Task: estimate the PBE result for SnZrTiSiO8 (space group P-1, No. 2).
Answer: density 5.187 g/cm³, mean NN distance 1.897 Å, a 4.670 Å, unit-cell edge length b 5.534 Å, cell parameter along the c axis 5.568 Å and mean Sn–neighbor distance (6 nearest neighbors) 2.081 Å

Q: What does revPBE+D3(BJ) give for AgLi2Sb(1 0 0) surface (space group Cmcm, No. 63) (4.0 Å thick film)?
A: The calculated direct gap Eg,dir is 0.307 eV.

Q: What does GLLB-SC give for Si2GeN4(0 1 0) surface (space group P2_1/m, No. 11) (7.4 Å thick film)?
A: The calculated energy band gap is 2.61 eV.

Q: What does PBEsol give for SnPbSTe(11-20) surface (space group R3m, No. 160) (8.6 Å thick film)?
A: The electron affinity is 3.73 eV.

Q: What does LDA give for a Ga-for-Sn substitution in SnHfS2Te2 (space group P3m1, No. 156) (-0.5% biaxial strain in the (0001) plane, 1/4 doping)?
A: The D(E) averaged from about 0.4 eV below to about 0.4 eV above EF is 0.308 states/eV per atom.

Task: estimate the PBE result for a N-for-O substitution (site 3 of 4) in MoRe2O9 (space group Cmmm, No. 65) (1 out of 18).
Answer: a 7.375 Å, unit-cell edge length b 12.89 Å, cell parameter along the c axis 3.798 Å, average distance from the dopant site to its 2 nearest neighbors 1.861 Å and ΔV/V (per-atom volumes) 0.573 %

Task: estimate the PBEsol result for neutral H in an interstitial position in Si2GeSn (space group P3m1, No. 156) (pure-element reservoirs, 36-atom supercell) (remark: doubtful: it includes the strain energy of another functional's geometry).
Answer: E_f 0.86 eV

Task: estimate the RPBE result for a (100)-oriented slab of Ni2LaSi2 (~8 Å thick, indexed on the ordered crystal's axes, outermost La replaced by Y).
Answer: D(E) averaged from about 0.2 eV below to about 0.2 eV above EF 0.673 states/eV per atom

Task: estimate the PBEsol result for rock salt MgO(1 1 0) surface (15.0 Å thick film).
Answer: ionization energy 4.70 eV
When MgO (Fm-3m) is measured, the ionisation energy is 6.7 eV (MIES).

Q: What does PET-OMAD-S (machine-learned potential) give for GeTiO4(1 0 0) surface (space group Cmmm, No. 65) (16.2 Å thick film)?
A: The γ_surf is 0.70 J m-2.

Task: estimate the r²SCAN result for GdO(1 1 0) surface (space group F-43m, No. 216) (5.7 Å thick film) (remark: not the ground state).
Answer: highest spin magnetic moment among all atomic sites 6.840 μ_B

Task: estimate the PBE result for TiAg4S4(1 0 0) surface (space group I-42m, No. 121) (5.9 Å thick film).
Answer: electron affinity 4.53 eV